Computed values

formula  symmetry  case  theory  result
FeB-type HfSi  -  (100)-oriented surface, film thickness 6.8 Å  DFT (PBEsol)  density of states within about 0.2 eV of the Fermi level 0.471 states/eV per atom
RuIr3Ni2Si3  P3m1  Ag substituting for Ir (next to 3 Ni, 1 Ru and 6 Si), 1 in 12  r2SCAN meta-GGA  substitution energy 1.87 eV